compound & space group & method & result \\
\hline
TaNbPt$_{14}$ & P4/mmm & r2SCAN & ⟨ε$_{2}$^inter⟩ (800–2500 nm) 60 \\
ScCoGa$_{3}$ & Pm$\bar{3}$m & r2SCAN & electric field gradient V$_{zz}$ at Sc 3.46 ×10²¹ V/m²; η of the EFG at Sc 0.00; absolute value of eQV_zz/h at the scandium nucleus 18.4 MHz; frequency of the uppermost Sc NQR line 3.95 MHz; electric field gradient V$_{zz}$ at Co 3.25 ×10²¹ V/m²; η of the EFG at Co 0.00 \\
ThSi2-type BaGe$_{2}$ & - & r2SCAN & electric field gradient V$_{zz}$ at Ba -1.19 ×10²¹ V/m²; η of the EFG at Ba 0.00; absolute value of eQV_zz/h at the barium nucleus 6.77 MHz; frequency of the uppermost Ba NQR line 3.39 MHz; electric field gradient V$_{zz}$ at Ge 12.3 ×10²¹ V/m²; η of the EFG at Ge 0.86 \\
KPtIO6 & P312 & r²SCAN shifted to the HSE06 gap & RI (long-wavelength limit) 1.97; high-frequency dielectric constant ε$_{∞}$ 3.88; real refractive index (589 nm) 2.03; long-wavelength Δn 0.228; Δn at 589 nm 0.266; Abbe's number 22 \\
C25H32F6NO2PRu & P1 & r²SCAN+rVV10 & E(VB) − E(VB−1) 0.02 eV \\
Ti3Pd4Au & Pmma & r2SCAN & largest sphere-integrated spin magnetisation 0.69 Bohr magnetons; min E(other magnetic orders) − min E(altermagnetic orders) -32 meV per magnetic atom \\
Ba2Pd6PtGe & C2/m & r2SCAN & per-atom electron population of the occupied Ba(5p) states 6.0; band center ε_5p − E$_{F}$ of occupied Ba states -13.09 eV; per-atom electron population of the occupied Pd(4d) states 9.4; band center ε_4d − E$_{F}$ of occupied Pd states -2.49 eV; per-atom electron population of the occupied Pt(5d) states 9.2; band center ε_5d − E$_{F}$ of occupied Pt states -2.29 eV \\
SrPd$_{2}$Sb & Pnma & r2SCAN & electronic DOS at the Fermi energy 0.33 per eV per atom \\
K$_{3}$Ag$_{3}$Sb$_{2}$ & R$\bar{3}$m & r2SCAN & E$_{g}$ (r2SCAN, no SOC) 1.38 eV \\
ScMgIn & P6$_{3}$/mmc & r2SCAN & optical dielectric constant (real part, 633 nm) -1.6; imaginary part of the dielectric constant at a wavelength of 633 nm 13 \\
C14H19NO5S & P21 & r²SCAN+rVV10 & hole effective mass along the b axis 3.7 m0 \\
BaTm$_{2}$S$_{4}$ & Pnma & r²SCAN+rVV10 & average Bader volume of Ba 25.3 Å3; average Bader volume of Tm 14.4 Å3; average Bader volume of S 29.5 Å3 \\
La2VRh3As4 & P-4m2 & r2SCAN & La-5d N(E$_{F}$) per eV per La atom 0.35; La-4f N(E$_{F}$) per eV per La atom 0.072; V-3d N(E$_{F}$) per eV per V atom 0.76; Rh-4d N(E$_{F}$) per eV per Rh atom 0.37; As-4s N(E$_{F}$) per eV per As atom 0.031; As-4p N(E$_{F}$) per eV per As atom 0.20 \\
Nb$_{3}$VMo & C2/m & r2SCAN & electronic DOS at the Fermi energy 0.91 per eV per atom \\
Sr$_{2}$ZnBiSb & Cmc2$_{1}$ & HSE06 & calculated minimum direct energy gap 0.80 eV; calculated band gap in the presence of spin-orbit coupling 0.42 eV; calculated E$_{g}$^dir (with SOC) 0.44 eV \\
C$_{18}$H$_{32}$N$_{8}$O$_{6}$PtS$_{4}$ & P$\bar{1}$ & r²SCAN+rVV10 & average Bader volume of N 12.8 Å3; average Bader volume of H 5.5 Å3; average Bader volume of Pt 21.4 Å3; average Bader volume of C 7.9 Å3; average Bader volume of O 16.0 Å3; average Bader volume of S 25.7 Å3 \\